Simulation summary

crystal  space group  method  remark  energy relative to the composition-weighted average of Ti2RuRhCo2Al2 and Ta2RuRhCo2Al2 in their P-4m2 forms [meV/atom]
TaTi3Ru2Rh2Co4Al4  Fmm2  SCAN+rVV10  doubtful: it includes the strain energy of another functional's geometry  54.91